Computed values

Formula & Space group & System & Method & Remark & Specific surface energy [J m-2] \\
\hline
laurionite-type BaHOCl & - & (010)-oriented surface, t_film = 9.5 Å & PET-OMAD-S (machine-learned potential) & - & 0.3 \\
In₃PAs₂ & P3̄m1 & (101̄0)-oriented surface, t_film = 10.2 Å & MS-B86bl & doubtful: it includes the strain energy of another functional's geometry & 0.6 \\
intermetallic MgNbCo₂ & P4/mmm & (110)-oriented surface, t_film = 4.3 Å & r2SCAN & doubtful: it includes the strain energy of another functional's geometry & 1.9 \\
Sc2Te3 & Fddd & (001) surface, 12.2 Å film & PET-OMAD-S (machine-learned potential) & - & 0.4 \\
sodium lithium rhodium hydride (Na₂LiRhH₆) & Fm3̄m & (110)-oriented surface, t_film = 5.1 Å & MS-B86bl & doubtful: it includes the strain energy of another functional's geometry & 0.5 \\
ScSeS & C2/m & (001)-oriented surface, t_film = 15.1 Å & PET-OMAD-S (machine-learned potential) & - & 0.4 \\
Ga₃BNAs₃ & Cm & (010)-oriented surface, t_film = 9.1 Å & HSE06 & doubtful: it includes the strain energy of another functional's geometry & 0.2 \\
intermetallic VIr₂ & I4₁/amd & (001)-oriented surface, t_film = 17.3 Å & r²SCAN+D3(BJ)-ATM & - & 3.7 \\